Calculated properties

Within SevenNet-0 (machine-learned potential), Fe3Pt12Cu (P4/mmm) (remark: not the ground state) is found to have a formation enthalpy of -0.16 eV atom⁻¹.
Within r2SCAN, intermetallic Pt5Cu (Amm2) is found to have a formation enthalpy of -0.01 eV atom⁻¹.
Cu2In2S3Te (C2) was studied in HSE06, where its formation enthalpy equals -0.55 eV atom⁻¹.
Hf4Ru3Zn (P4/mmm) was studied in vdW-DF-cx, where its formation enthalpy equals -0.64 eV atom⁻¹.
Within SevenNet-l3i5 (machine-learned potential), MgCdRh8Zn4Ge2 (I4/mmm) is found to have a formation enthalpy of -0.46 eV atom⁻¹.
Within SOGGA, the iron nickel boride FeNi2B (Pnma) (remark: doubtful: it includes the strain energy of another functional's geometry) is found to have a formation enthalpy of -0.27 eV atom⁻¹.
the hafnium zirconium titanium selenide HfZrTiSe6 (P312) was studied in optB88-vdW (remark: doubtful: it includes the strain energy of another functional's geometry), where its formation enthalpy equals -1.36 eV atom⁻¹.
CdHgO2 (P4/nmm) was studied in LDA, where its formation enthalpy equals -0.85 eV atom⁻¹.
Within PBEsol, MgHgPbSnTe4 (P2/m) is found to have a formation enthalpy of -0.35 eV atom⁻¹.
Within r2SCAN, Be3HgS4 (P-43m) is found to have a formation enthalpy of -0.88 eV atom⁻¹.
intermetallic Fe4Ni2GaPb (P-4m2) was studied in PBEsol, where its formation enthalpy equals 0.07 eV atom⁻¹.
BaPtTeS6 (P-31c) was studied in r2SCAN, where its formation enthalpy equals -0.55 eV atom⁻¹.
W4NiGaS8 (F-43m) was studied in TM (remark: doubtful: it includes the strain energy of another functional's geometry), where its formation enthalpy equals -0.62 eV atom⁻¹.
Within r2SCAN, intermetallic MoCo2Pt (P4/mmm) is found to have a formation enthalpy of 0.02 eV atom⁻¹.
Within HSE06, the platinum cobalt silicide Pt2Co3Si4 (P3m1) is found to have a formation enthalpy of -0.11 eV atom⁻¹.
the lanthanum palladium arsenide LaPd6As (P4/mmm) was studied in WC (remark: doubtful: it includes the strain energy of another functional's geometry), where its formation enthalpy equals -0.45 eV atom⁻¹.
C6H6BrN (P21/m) was studied in r2SCAN+D4 (remark: doubtful: it includes the strain energy of another functional's geometry), where its formation enthalpy equals -0.08 eV atom⁻¹.
intermetallic Pd8Mn (I4/mmm) was studied in MACE-MPA-0 (machine-learned potential), where its formation enthalpy equals -0.12 eV atom⁻¹.
YTi2Co2 (I4/mmm) was studied in MACE-MPA-0 (machine-learned potential), where its formation enthalpy equals -0.32 eV atom⁻¹.
Within OFR2, ZrTaBSn (P3m1) is found to have a formation enthalpy of -0.53 eV atom⁻¹.
Within r2SCAN, HAlSeO5 (C2/c) is found to have a formation enthalpy of -1.61 eV atom⁻¹.
the indium aluminum arsenide In3AlAs4 (Pm) (P1 ordered phase, 42% dissimilar pairs) was studied in r2SCAN, where its formation enthalpy equals -0.43 eV atom⁻¹.
intermetallic Pt8Cu (I4/mmm) was studied in r2SCAN+SOC, where its formation enthalpy equals -0.05 eV atom⁻¹.
Within r2SCAN, intermetallic FeCo2Rh (I-4m2) (remark: doubtful) is found to have a formation enthalpy of -0.04 eV atom⁻¹.
intermetallic TiCoNi2Al4 (P4/mmm) was studied in RPA@r2SCAN, where its formation enthalpy equals -0.46 eV atom⁻¹.
Cs2N3Br (P4/mbm) was studied in PBEsol, where its formation enthalpy equals -0.81 eV atom⁻¹.
the cesium scandium manganese iodide CsScMnI6 (P312) was studied in PET-OMat-S (machine-learned potential), where its formation enthalpy equals -1.20 eV atom⁻¹.
the tin germanide Sn3Ge (I-42d) was studied in r2SCAN, where its formation enthalpy equals 0.20 eV atom⁻¹.
Pb5MgSe3Te3 (P3m1) was studied in r2SCAN, where its formation enthalpy equals -0.67 eV atom⁻¹.
Al6NP3As2 (Pm) was studied in LAK (remark: doubtful: it includes the strain energy of another functional's geometry), where its formation enthalpy equals -0.66 eV atom⁻¹.
the platinum gallium arsenide Pt5GaAs (P4/mmm) was studied in r2SCAN, where its formation enthalpy equals -0.39 eV atom⁻¹.
intermetallic TiWIrCu (Pm) was studied in r2SCAN+rVV10 (remark: doubtful: it includes the strain energy of another functional's geometry), where its formation enthalpy equals -0.17 eV atom⁻¹.